We ran G0W0+BSE on Pb$_2$HfZrO$_6$ (space group Fm$\bar{3}$m, cubic) and found that its n$_{BSE}$(589 nm) is 2.768.
When SrZrO$_3$ (space group Cmcm, orthorhombic) (at 5 GPa) is calculated with HSE06+BSE, the n$_{BSE}$(589 nm) is 2.165.
When Si3GeC4 (space group Amm2) is calculated with HSE06+BSE, the n$_{BSE}$(589 nm) is 2.728.
We ran G0W0+BSE on Li$_2$HgGeS$_2$Se$_2$ (space group Fmm2, orthorhombic) (-2% biaxial strain parallel to (001)) and found that its n$_{BSE}$(589 nm) is 2.598.
When 2H delafossite AgAlO$_2$ is calculated with HSE06+BSE, the n$_{BSE}$(589 nm) is 2.474.
We ran HSE06+BSE on KYbBr$_3$ (space group Pm$\bar{3}$m, cubic) and found that its n$_{BSE}$(589 nm) is 1.917.
When Mg$_2$Al$_3$GaO$_8$ (space group R$\bar{3}$m, rhombohedral) is calculated with HSE06+BSE, the n$_{BSE}$(589 nm) is 1.782.
When LaAuO$_2$ (space group Pnnm, orthorhombic) (+0.5% biaxial strain parallel to (010)) is calculated with HSE06+BSE, the n$_{BSE}$(589 nm) is 2.519.
When LaAgTiO$_4$ (space group P4/nmm, tetragonal) (at 3 GPa) is calculated with HSE06+BSE, the n$_{BSE}$(589 nm) is 2.295.
We ran G0W0+BSE on Na4AlGa3O8 (space group P1) and found that its n$_{BSE}$(589 nm) is 1.688.